Crystal, Space group, System, Theory, Remark, Result
lead cyanamide (PbCN2), "Pnma, #62", -, hybrid DFT (HSE06), -, calculated direct band gap 2.894 eV
Ga4P3As, P2221, "Ge substituting for As, 1 in 4", hybrid DFT (HSE06), doubtful, total spin magnetic moment of the cell 0.000 μ_B; maximum local spin moment 0.000 μ_B
Sn2InSbTe5, "Cmc21, #36", -, vdW-DF-C09, doubtful, effective mass of electrons 0.20 m0
ZrTi3C2Se2, "P3m1, #156", -, hybrid DFT (HSE06), -, enthalpy of formation -1.26 eV per atom
CrPdAgAu, "Pmmm, #47", -, DFT (r2SCAN), -, ν_VRH 0.341; polycrystalline longitudinal elastic wave velocity vl 4.056 km s⁻¹; polycrystalline transverse sound velocity 1.991 km s⁻¹; Debye temperature from elastic constants 263.2 K
RbLiBr2, "Immm, #71", "(100) face, thickness t = 10.7 Å", HISS, -, calculated energy gap 5.52 eV
MnCoPd2Ni8, "I4mm, #107", -, MACE-MPA-0 (machine-learned potential), -, polycrystalline transverse sound velocity 3.046 km s⁻¹; Debye temperature from elastic constants 443.4 K
ZrTi2N3, "P-3m1, #164", "O_N (site 4 of 4), 1 in every 24 substituted", DFT (r2SCAN), -, density of states N(E) averaged over approximately EF ± 0.4 eV 0.377 states/eV per atom
Ag26Ge, "Fm-3m, #225", -, DFT (r2SCAN), -, density of states N(E) averaged over approximately EF ± 0.4 eV 0.263 states/eV per atom
PbCdSn2Se4, "P-1, #2", -, hybrid DFT (HSE06), -, calculated max. energy gap near EF 0.770 eV; calculated E_LUMO − E_HOMO 0.770 eV
Sc3In2AlN6, "Pm, #6", "V_N (q = 0) (site 2 of 6), 48-atom cell, chemical potentials of the pure elements", vdW-DF3-opt1, doubtful: it includes the strain energy of another functional's geometry, E_form 3.13 eV
V5MnSi2, "P-4m2, #115", -, PET-OMat-S (machine-learned potential), -, atomic volume 12.6 Å^3/atom